Simulation summary

At the r2SCAN+rVV10 level, AlN(10-10), with one OH on each top Al and one H on each top N, after adsorbing 4.3 HCl per nm² (0.93 nm² cell) (remark: a rebuilt layer, which a real surface needn't reach; the starting surface has a lower form) shows a vacuum-referenced VBM of the slab's upper half of -7.60 eV and a LUMO energy of the top half of the slab with respect to the vacuum level of -2.94 eV.
According to HSE06//r2SCAN+rVV10, initially bare β-Si3N4(10-10), after replacing 2 N by 3 O at 6.0 places per nm² (1.32 nm² cell) (remark: the slab may be too thin) has a vacuum-referenced VBM of the slab's upper half of -7.54 eV and a LUMO energy of the top half of the slab with respect to the vacuum level of -1.52 eV.
According to r2SCAN+rVV10, the hydroxylated monoclinic HfO2(001) surface bearing 7.6 bridging OH/nm² (1.05 nm² surface cell) has a vacuum-referenced VBM of the slab's upper half of -7.09 eV and a LUMO energy of the top half of the slab with respect to the vacuum level of -2.26 eV.
At the r2SCAN+rVV10 level, rearranged F-containing amorphous Al2O3 after replacement of 5.4 O/nm² with 2 F each (1.11 nm² surface cell) (remark: a rebuilt layer, which a real surface needn't reach; one patch of a glass that a learned potential made) shows a vacuum-referenced VBM of the slab's upper half of -8.46 eV and a LUMO energy of the top half of the slab with respect to the vacuum level of -2.79 eV.
At the HSE06//r2SCAN+rVV10 level, Cl-substituted a-InGaZnO4 (initially bare, 7.7 O nm⁻² replaced, 2 Cl for each) (1.16 nm² surface cell) (remark: a rebuilt layer, which a real surface needn't reach; one patch of a glass that a learned potential made) shows a vacuum-referenced VBM of the slab's upper half of -9.21 eV and a LUMO energy of the top half of the slab with respect to the vacuum level of -4.91 eV.